Simulation summary

Calculations on MgSc2TaS6 (space group Imma) with r²SCAN+rVV10 yield a volumetric mass density of 3.82 g/cm3, an energy relative to competing phases of 41 meV/atom and a cohesive energy of 5.48 eV/atom.

Calculations on trigonal La6Gd2O11 (space group P-3m1) with r2SCAN yield a volume of 17 Å^3/atom.